First-principles data

When CrRu2Rh6 [C2/m] (+2.4% biaxial strain in the (001) plane, other dimensions held) is calculated with r2SCAN, the average nearest-neighbor distance ⟨d_NN⟩ is 2.625 Å, the minimum distance from Rh to its nearest neighbors is 2.598 Å and the longest Rh bond length in the first coordination shell is 2.956 Å.

When gray antimony (Sb) (+1.5% shear strain between [11-20] and [0001]) is calculated with r²SCAN+D3(BJ), the average nearest-neighbor distance ⟨d_NN⟩ is 2.913 Å, the minimum distance from Sb to its nearest neighbors is 2.913 Å and the longest Sb bond length in the first coordination shell is 2.924 Å.

We ran r2SCAN on tetragonal BaSb₂Zn [P4/nmm] (+2.4% biaxial strain in the (001) plane, other dimensions held) and found that its average nearest-neighbor distance ⟨d_NN⟩ is 3.108 Å, its minimum distance from Ba to its nearest neighbors is 3.630 Å and its longest Ba bond length in the first coordination shell is 3.955 Å.

When tetragonal GeLaNV [P4/nmm] (on the lattice of LaNiGeN) is calculated with r2SCAN, the average nearest-neighbor distance ⟨d_NN⟩ is 2.106 Å and the ⟨d⟩ from the V site to its 4 NNs is 2.446 Å.

We ran rVV10 on monoclinic C₁₀H₈N₂Se₂ [P2₁/c] (on the lattice of C10H8N2S2) and found that its average nearest-neighbor distance ⟨d_NN⟩ is 1.258 Å and its ⟨d⟩ from the Se site to its 2 NNs is 1.916 Å.

When rhombohedral LaAlO3 [R-3c] (+3% shear strain between [0001] and [11-20]) is calculated with r2SCAN, the average nearest-neighbor distance ⟨d_NN⟩ is 2.017 Å, the minimum distance from La to its nearest neighbors is 2.501 Å and the longest La bond length in the first coordination shell is 2.919 Å.

We ran r2SCAN on tetragonal Nb₁₂Ta₂Ti [I4/m] (-2.25% uniaxial strain along [001], other dimensions held) and found that its average nearest-neighbor distance ⟨d_NN⟩ is 2.806 Å, its minimum distance from Ta to its nearest neighbors is 2.845 Å and its longest Ta bond length in the first coordination shell is 2.866 Å.

We ran r2SCAN on tetragonal Al₂BaO₆Ti [P4/mmm] (on the lattice of BaAl2HfO6) and found that its average nearest-neighbor distance ⟨d_NN⟩ is 1.987 Å and its ⟨d⟩ from the Ti site to its 12 NNs is 2.502 Å.

We ran r2SCAN on cubic perovskite NbO₃Sr (+1.6% biaxial strain in the (111) plane, other dimensions held) and found that its average nearest-neighbor distance ⟨d_NN⟩ is 2.207 Å, its minimum distance from Sr to its nearest neighbors is 2.871 Å and its longest Sr bond length in the first coordination shell is 2.901 Å.

When tetragonal GeLi₂Se₄Zn [I4̄2m] (on the lattice of Li2ZnGeS4) is calculated with HSE06, the average nearest-neighbor distance ⟨d_NN⟩ is 2.328 Å and the ⟨d⟩ from the Se site to its 4 NNs is 2.345 Å.

We ran r2SCAN on B2 FeRh (on the lattice of RhGa) and found that its average nearest-neighbor distance ⟨d_NN⟩ is 2.603 Å and its ⟨d⟩ from the Fe site to its 8 NNs is 2.603 Å.

When Zr8Fe3Pt [C222] (+1.2% shear strain between [001] and [010]) is calculated with r2SCAN, the average nearest-neighbor distance ⟨d_NN⟩ is 2.688 Å, the minimum distance from Zr to its nearest neighbors is 2.629 Å and the longest Zr bond length in the first coordination shell is 2.836 Å.

We ran r²SCAN+D3(BJ) on trigonal SeTe₅Ti₃ [P3m1] (+3% shear strain between [1-100] and [11-20]) and found that its average nearest-neighbor distance ⟨d_NN⟩ is 2.701 Å, its minimum distance from Se to its nearest neighbors is 2.540 Å and its longest Se bond length in the first coordination shell is 2.563 Å.

When SnO2 [I4/m] (+3.38% shear strain between [100] and [001]) is calculated with r2SCAN, the average nearest-neighbor distance ⟨d_NN⟩ is 2.054 Å, the minimum distance from Sn to its nearest neighbors is 2.045 Å and the longest Sn bond length in the first coordination shell is 2.111 Å.

When CsHBr2 [I4/mcm] (+2.25% shear strain between [110] and [001]) is calculated with HSE06, the average nearest-neighbor distance ⟨d_NN⟩ is 2.212 Å, the minimum distance from Cs to its nearest neighbors is 3.752 Å and the longest Cs bond length in the first coordination shell is 3.822 Å.

When monoclinic CdSe₄Zn [P2₁/c] (+6.75% shear strain between [001] and [010]) is calculated with HSE06, the average nearest-neighbor distance ⟨d_NN⟩ is 2.475 Å, the minimum distance from Se to its nearest neighbors is 2.349 Å and the longest Se bond length in the first coordination shell is 2.849 Å.

We ran PBEsol on cubic Mn₂Sc [Fd3̄m] (on the lattice of HoMn2) and found that its average nearest-neighbor distance ⟨d_NN⟩ is 2.630 Å and its ⟨d⟩ from the Sc site to its 16 NNs is 2.948 Å.

When hexagonal N₄RuTi₂V [P6̄m2] (on the lattice of Ti2ZrRuN4) is calculated with r2SCAN, the average nearest-neighbor distance ⟨d_NN⟩ is 2.127 Å and the ⟨d⟩ from the V site to its 6 NNs is 2.149 Å.

We ran r2SCAN on rhombohedral NiPd₂Sn₄ [R3̄m] (+4.5% uniaxial strain along [1-100], other dimensions held) and found that its average nearest-neighbor distance ⟨d_NN⟩ is 2.668 Å.

We ran r2SCAN on orthorhombic Ge₄LaNi₂Y [Amm2] (+1.5% biaxial strain in the (001) plane, other dimensions held) and found that its average nearest-neighbor distance ⟨d_NN⟩ is 2.562 Å, its minimum distance from La to its nearest neighbors is 3.213 Å and its longest La bond length in the first coordination shell is 3.527 Å.

When trigonal Al₃Zn₂ [P3̄m1] (on the lattice of Au2Al3) is calculated with r2SCAN, the average nearest-neighbor distance ⟨d_NN⟩ is 2.609 Å and the ⟨d⟩ from the Zn site to its 8 NNs is 2.683 Å.

We ran PBEsol on NaMnO2 [P-1] (on the lattice of AgMnO2) and found that its average nearest-neighbor distance ⟨d_NN⟩ is 1.949 Å and its ⟨d⟩ from the Na site to its 2 NNs is 2.089 Å.

When orthorhombic Au₅Mo₃ [Cmmm] (on the lattice of Cr3Au5) is calculated with r2SCAN (remark: doubtful), the average nearest-neighbor distance ⟨d_NN⟩ is 2.767 Å and the ⟨d⟩ from the Mo site to its 12 NNs is 2.904 Å.

When monoclinic Fe₂Ge₃Nb₂Sc₂Si [Cm] (+1.5% biaxial strain in the (100) plane, other dimensions held) is calculated with r2SCAN, the average nearest-neighbor distance ⟨d_NN⟩ is 2.465 Å, the minimum distance from Si to its nearest neighbors is 2.246 Å and the longest Si bond length in the first coordination shell is 2.790 Å.